DFT results

compound, symmetry, case, method, remark, result
substitutional Mn at a site 2.2 Å below the W(110) surface, -, -, r²SCAN+rVV10 on rescaled rev-vdW-DF2 geometries, the same calculation in rev-vdW-DF2 missed its lab check on pure metals, E_sub (vs. free Mn atom and solid W) -2.91 eV; ΔE_seg (this site minus the equivalent site at 4.4 Å depth) -0.03 eV
gas-phase reaction Co(CH2CHCH2)(CO)3 + CH3OH → Co(CH3O)(CO)3 + CH3CHCH2, -, -, PW6B95-D3(BJ)//ωB97X-D3(BJ), the same calculation in ωB97M-V missed its lab check on transition metals' reaction enthalpies, enthalpy change of the reaction at 298 K 25.8 kJ mol⁻¹
cation-deficient wurtzite AlN with 2.08% of cation sites vacant to compensate Si on 6.25% of cation sites, -, "(0001) growth plane, +3% biaxial strain, disorder represented by a single quasi-random Al44Si3N48 supercell", DFT (PBEsol), the same calculation in r2SCAN+rVV10 missed its lab check, k_t² 17.5 %
pristine Ru(0001), -, "reaction HfCpCl3 → Hf(C5H5)Cl2* + Cl* (HfCpCl3 = trichloro(cyclopentadienyl)hafnium) at a full inhibitor layer of bis(dimethylamino)dimethylsilane (bound by SiMe2(NMe2)2 → SiC6H17N2* + ½ H2; 1.9 per nm²), less one molecule per cell,, in-plane cell area 1.57 nm², pressure of the gas 10 Pa", transition-state theory on rev-vdW-DF2//r²SCAN+rVV10, not checked against measurements; with estimated vibrations, "activation energy for reaction out of the adsorbed state from the Arrhenius equation at 250 °C 0.24 eV; log10 of the surface reaction rate constant relative to the adsorbed state, k in s⁻¹, T = 250 °C 10.8; common logarithm of the rate coefficient for the reverse process (per second) at 250 °C 9.7; log10 of the site-normalised forward rate (s⁻¹) at 250 °C, reverse step neglected 4.1"
the gas-phase dissociative ionization e⁻ + Al(GeH3)Cl2 → AlCl2 + GeH3⁺ + 2 e⁻, -, -, CCSD(T)//ωB97X-D3(BJ), not checked against measurements, 0 K thermochemical threshold energy 10.96 eV
vapor-phase ligand metathesis of TiI4 with Zn(C2H5)2 giving Ti(C2H5)I3 and Zn(C2H5)I, -, -, transition-state theory with Eckart tunneling on ωB97M-V//ωB97X-D3(BJ), "not checked against measurements; part of the path wasn't followed, so the barrier may be higher; overstated, as the saddle lies below the reactants", decadic logarithm of the reaction rate constant in cm³ per molecule per second at 100 °C in the high-pressure limit -15.0; decadic logarithm of the reaction rate constant in cm³ per molecule per second at 200 °C in the high-pressure limit -15.1; decadic logarithm of the reaction rate constant in cm³ per molecule per second at 300 °C in the high-pressure limit -15.1; decadic logarithm of the reaction rate constant in cm³ per molecule per second at 400 °C in the high-pressure limit -15.1
"In-Ga-Zn oxide (amorphous, 1:2:1 metal atomic ratio)", -, "In atom (bonded to 6 O; 2.53 Å from the defect) at interstitial H (charge -1; as a hydroxyl; nearest metals Ga at 2.4 Å, In at 2.5 Å, Ga at 2.8 Å, Ga at 2.9 Å and In at 3.0 Å)", LAK on r²SCAN geometries, "such values missed their lab check, which had only other elements; a learned potential made the glass; it may ionize in a larger cell; metals trap two of the electrons, and in HSE06 such forms are almost never as stable as charge +1; includes a lasting rearrangement of the glass", ¹¹⁵In C_Q -136 MHz
In2O3 with an amorphous structure, -, "In atom (bonded to 5 O; 3.45 Å from the defect) at interstitial H (charge -1; as H on metal; nearest metals In at 1.8 Å, In at 1.9 Å, In at 2.8 Å, In at 2.9 Å and In at 3.5 Å)", r2SCAN meta-GGA, "not checked against measurements; a learned potential made the glass; usually not the lowest form at this charge; without the cell's charged background, about 0.2 eV higher per unit of positive charge; with the core hole its sign may differ", "In 1s XPS binding energy shift (initial-state approximation) referenced to the mean of all In sites in the defect-free film 0.22 eV; ΔE_B(In 1s, initial state) with respect to the same site in the defect-free cell 0.04 eV"
o-HfO2, Pca2_1, "N at the O position paired with Al at the Hf position (N_O–Al_Hf), most stable configuration of each charge state", r2SCAN meta-GGA, not checked against measurements, "(1+/1-) charge transition level above the VBM 1.52 eV; d(E_T − E_V)/dp, +1/-1 level -7 meV/GPa; pressure coefficient of E_C − ε(+1/-1) 18 meV/GPa"
a Si dangling bond (backed by three O) near the interface of SiO2 on Si(001) (model 2), -, "2.6 Å into the amorphous SiO2 from interface 1, total charge 0, reaction: Si• + NH3 → Si-NH2 + H", r2SCAN meta-GGA, "one path at one site in one model; the released atom ends up bonded, not free; an end point may not be fully relaxed; a higher saddle may be missing; more than one step, with one saddle converged; not checked against measurements", forward activation energy 0.55 eV
In3S4, Fd-3m, geometry optimized at the r²SCAN level, r²SCAN + Boltzmann transport with a constant relaxation time, this method missed its lab check on Hall coefficients for a constant mean free path, weak-field ordinary Hall coefficient at 295 K -8.34 ×10⁻¹⁰ m³/C
polar orthorhombic (Pca21) ZrO2 with Mg on 3.12% of the cation sites and compensating vacancies on 1.56% of the O sites, -, "(111) film at 0% biaxial strain, one quasi-random Zr31MgO63 cell", r²SCAN+rVV10, -, effective coordination number of Mg 5.5; mean bond length around Mg 2.106 Å; effective coordination number of Zr 6.7; mean bond length around Zr 2.143 Å; effective coordination number of O 3.4; mean bond length around O 2.142 Å
In2S3 analogue of monolayer α-In2Se3, -, "biaxially strained by +1%, homogeneous polarization reversal with the lattice clamped", DFT-LDA, not checked against measurements, switching barrier 35.21 meV per 5-atom cell
gas-phase reaction Pt(CO)3(CNMe) → Pt(CO)3 + CNMe, -, CNMe: methyl isocyanide, r²SCAN-D4//PBE0-D3(BJ), not checked against measurements, bond strength as the dissociation enthalpy at T = 298 K 84.6 kJ mol⁻¹
"indium gallium oxide (amorphous, 1 In per 2 Ga)", -, "Ga atom (neighbours O at 1.88, 1.90, 1.94 and 2.13 Å; nearest metal In at 3.00 Å; 1.93 Å from the defect) at an O vacancy (charge +1; the missing O was bonded to 1 In and 2 Ga; nearest metals Ga at 1.5 Å, Ga at 1.9 Å, In at 2.4 Å, Ga at 3.5 Å and Ga at 3.5 Å)", LAK on r²SCAN geometries, a learned potential made the glass; this form is never the stable one in HSE06, l = 0 component of the spin population in the atom's PAW augmentation sphere 0.024 electrons; n_p↑ − n_p↓ within the atomic PAW sphere 0.040 electrons; local d spin magnetization in the PAW sphere 0.012 electrons
"Pb-substituted SiGe (F-43m, 3.12% Pb occupancy on the Si site, 7.3×10²⁰ cm⁻³)", -, "neutral dopants arranged periodically in an ordered alloy, fixed undoped r2SCAN cell, without spin-orbit interaction", HSE06 on r²SCAN geometries, not checked against measurements, "v_doped/v_undoped (conduction band velocity, supercell folding corrected, at the filling level for one electron per dopant) 1; unfolded conduction-band spectral weight at the Fermi level expected for one electron per dopant 94 %; lead admixture in the conduction band at the level reached if each dopant gave one electron 2.2 %; CB weight on replaced host atom (undoped, at E_F for n = N_dopant) 1.5 %"
"gallium zinc oxide (amorphous, 1 Ga per 2 Zn)", -, "Zn atom (bonded to 4 O; 3.55 Å from the defect) at an O vacancy (charge 0; the missing O was bonded to 1 Ga and 2 Zn; nearest metals Ga at 1.5 Å, Zn at 1.6 Å, Zn at 2.0 Å, Ga at 3.1 Å and Zn at 3.6 Å)", LAK on r²SCAN geometries, such values missed their lab check; a learned potential made the glass, ⁶⁷Zn quadrupole coupling C_Q (eQV_zz/h) -14.1 MHz
alpha-quartz SiO2, P3_221, "Cu in an interstitial position paired with N at the O position (Cu_i–N_O), most stable configuration of each charge state", HSE06 hybrid DFT, the supercell may bias an open shell's anisotropy; not checked against measurements, "E_f(strained) − E_f(unstrained) for q = +2 at E_F = E_VBM, hydrostatic ΔV/V_0 = -1.5% 15 meV; E_f(strained) − E_f(unstrained) for q = +2 at E_F = E_VBM, hydrostatic ΔV/V_0 = +1.5% -5 meV; E_form(ε_biax = -2%) − E_form(ε_biax = 0), (001) plane, q = +2, E_F = E_V 59 meV; E_form(ε_biax = +2%) − E_form(ε_biax = 0), (001) plane, q = +2, E_F = E_V -6 meV; change in defect formation energy at -1% strain under uniaxial stress along [100] for charge state +2, most favorable orientation, Fermi level at the VBM -6 meV; change in defect formation energy at +1% strain under uniaxial stress along [100] for charge state +2, most favorable orientation, Fermi level at the VBM -2 meV"
isolated Y atom on free-standing monolayer h-BN with a four-atom hole (one N and its 3 neighbours) passivated by one H on each of its 6 rim atoms, -, at the highest point of the minimum-energy path through the sheet, r²SCAN+rVV10, -, "vertical distance from the sheet midplane 0.06 Å; QTAIM charge of Y 0.73 e; Hirshfeld atomic spin moment, Y 0.62 μ_B; M_tot 1 μ_B; closest Y–H distance 2.36 Å; closest Y–N distance 2.39 Å"
Ru_Al at the Σ3 (112)[1-10] STGB in CsCl-type IrAl, -, "solute at its minimum-energy site, area per solute 0.88 nm²", r2SCAN meta-GGA, -, solute-to-nearest-Al distance for the Ru solute 2.34 Å; solute-to-nearest-Ir distance for the Ru solute 2.60 Å; q_Bader of the Ru solute -0.62 e; Hirshfeld magnetic moment of the ruthenium solute 0.46 μ_B; Voronoi atomic volume of segregated Ru 14.5 Å³
amorphous In-Ga-Zn oxide (In:Ga:Zn = 1:4:1), -, "O atom (bonded to 3 Ga at 1.84 to 1.91 Å), defect-free, quenched sample 2", r²SCAN with semicore states, such values missed their lab check; a learned potential made the glass, nuclear quadrupole coupling constant C_Q of ¹⁷O 5.64 MHz
MgO, -, "H in an interstitial position paired with H in an interstitial position (H_i–H_i), most stable configuration of each charge state", DD-r²SCAN, the pair may not be bound; not checked against measurements, "(0/2-) charge transition level above the VBM 7.32 eV; d(E_T − E_V)/dp, 0/-2 level 32 meV/GPa; pressure coefficient of E_C − ε(0/-2) 32 meV/GPa"
aqueous cleavage of the Si-O bond of Si(CH(CH3)2)(OH)2-OSiH3 (a cluster model of a low-k film or a silane's monolayer) by HF with H3O⁺, -, "3 additional explicit water molecules, 1 M preassociated etchant, associative pathway", r²SCAN-D4/SMD//B3LYP-D4, this method missed its lab check, "free energy of activation ΔG_act (25 °C, max. rise from reactants or any prior minimum) 64.6 kJ mol⁻¹; decadic logarithm of the Eyring–Polanyi rate per bond in s⁻¹ at 25 °C with the pre-formed etchant complex at 1 mol dm⁻³ 1.5"
Si, -, "H in an interstitial position paired with substitutional Au (H_i–Au_Si), charge 0, spin 1, about Cs symmetry, nucleus: Si with 4 Si at 2.36 Å, 5.97 Å from the atom with the most spin, mean of 2 alike", HSE06 hybrid DFT, the ground state is unsure; the isotropic part lacks core polarization, ²⁹Si HFC A_xx (principal value of smallest magnitude) -8.50 MHz; ²⁹Si A-tensor principal component of second-largest magnitude -8.74 MHz; largest-magnitude principal value of the ²⁹Si hyperfine tensor -15.7 MHz